Calculated properties

* O-deficient site (V_O) with added N close to the a-HfO2/a-InGaZn4O7 interface, in the amorphous InGaZn4O7, 1.8 Å away from interface 1: HSE06 (remark: one site in one model; a metastable level; the glass itself may hold the carrier; includes a wider rearrangement of the stack; its depth differs with its charge; this method missed its lab check) E(+2/+1) − E_V, with E_V of amorphous InGaZn4O7 2.10 eV, E(+1/0) − E_V, with E_V of amorphous InGaZn4O7 2.33 eV
* Zn on Al's site near the interface of amorphous Al2O3 on amorphous InGaZn4O7, 5.2 Å into the amorphous Al2O3 from interface 1, at a site bonded to 4 O: HSE06 (remark: one site in one model; a metastable level; this method missed its lab check) E(+1/0) − E_V, with E_V of amorphous InGaZn4O7 1.06 eV, separation between the amorphous InGaZn4O7 conduction-band edge and the +1/0 trap level, E_C − E_t 1.41 eV, E(+1/0) − E_V, with E_V of amorphous Al2O3 1.21 eV, separation between the amorphous Al2O3 conduction-band edge and the +1/0 trap level, E_C − E_t 4.23 eV